Simulation summary

rev-vdW-DF2 predicts that Rh(C2H4)2 on the Al/Rh-terminated (110) surface of RhAl at an initial Al(CH3) coverage of 4.0 nm⁻² (1.01 nm² of surface per periodic cell) (remark: an adsorbed state may be short-lived) has a shortest Rh–Al bond length between adsorbate and surface of 2.46 angstrom, a shortest rhodium-rhodium bond from adsorbate to surface of 2.94 angstrom, a largest Rh-C bond length inside the adsorbate of 2.24 angstrom and a max. C-C bond length (adsorbate) of 1.41 angstrom.
HSE06 hybrid DFT predicts that Al on Hf's site next to N on O's site in HfZrO4 [Pc] (polar orthorhombic phase, Hf and Zr in alternate (001) planes, charge +1, spin 1/2, on the O site with 2 Hf and 1 Zr at a mean 2.11 Å, about C1 symmetry, nucleus: N with 1 O at 1.40 Å, 1 Al at 1.93 Å and 1 Zr at 2.36 Å, part of the defect and with the most spin) has a smallest-magnitude principal value of the ¹⁴N hyperfine tensor of -8.01 MHz, a ¹⁴N principal hyperfine coupling constant (middle by magnitude) of -10.1 MHz, a principal ¹⁴N hyperfine coupling constant of largest magnitude of 117 MHz and a core polarisation term of the ¹⁴N isotropic HFCC of -42.2 MHz.
r2SCAN meta-GGA gives diffusion of the Sc self-interstitial along the Σ3 (112)[1-10] symmetric tilt grain boundary in L12 Al3Sc (remark: not checked against measurements; a path might leave an antisite behind; may depend on the cell's width) a diffusion barrier along [11-1] of 2.91 eV.
r2SCAN meta-GGA gives a Zn atom (bonded to 4 O; 3.78 Å from the defect) (the higher in coupling of 2 such) at an O vacancy (charge +2; the missing O was bonded to 3 In; nearest metals In at 2.0 Å, In at 2.3 Å, Zn at 3.3 Å, In at 3.3 Å and In at 3.6 Å) in amorphous In-Zn oxide (In:Zn = 2:1) (remark: such values missed their lab check; a learned potential made the glass; the structure isn't a minimum in HSE06; includes a lasting rearrangement of the glass) a C_Q(⁶⁷Zn) of 15.7 MHz and an asymmetry ηQ of the quadrupole coupling tensor of 0.46.
harmonic transition-state theory on rev-vdW-DF2 gives the reaction NiCl2* → NiCl* + Cl* on Si-terminated NiSi2(111) precovered with 6.1 I per nm² (1.15 nm² cell) (remark: this method missed its lab check on clean surfaces' barriers; any barrier to entering the layer is left out; further bonds break past the saddle) a log10(sr) at 300 °C, with sr the reactive sticking coefficient without blocking by the layer of 0.0.
rev-vdW-DF2//r2SCAN+rVV10 gives the reaction 1/2 Br2(g) → Br(surface) on initially bare Pd(111), after adsorbing 3.8 Br per nm² (0.79 nm² cell) (remark: r2SCAN+rVV10 missed its lab check; its electronic state is in doubt; r2SCAN+rVV10's magnetism here may be an artefact) a mean ΔE_rxn from zero up to this coverage of -1.84 eV and an average reaction energy from 1.3 per nm² to this coverage of -1.82 eV.
B3LYP-D4/C-PCM gives the second transition state in the aqueous cleavage of the Ge-Ge bond of GeH3-GeH3 (a cluster model of germanium) by NH2O⁻ (3 further explicit waters, etchant at 1 mol/L, direct path with no adduct; at this point: Ge-O forms and H transfer) an interatomic distance r(Ge-Ge) for the bond to the departing group of 4.395 angstrom, an abs(ν_imag) of 1358 cm-1, a d(Ge–O) of the forming bond of 2.255 angstrom and a bond angle between the attacking and departing groups of 42 °.
r2SCAN meta-GGA gives Ti2AlN [P63/mmc] (MAX phase, (0001)[2-1-10] shear, other stresses relaxed) a min. Ti-Al distance at max. stress (neighbors defined at zero strain) of 2.72 angstrom, a d_max(Ti–Al) at peak stress over pairs that are neighbors at zero strain of 3.18 angstrom, a min. Ti-N distance at max. stress (neighbors defined at zero strain) of 2.02 angstrom, a d_max(Ti–N) at peak stress over pairs that are neighbors at zero strain of 2.13 angstrom, a shortest Al–Al bond length at peak stress among bonds present in the unstrained crystal of 2.95 angstrom and a maximum Al-Al distance at maximum stress among pairs that are neighbors at zero strain of 2.98 angstrom.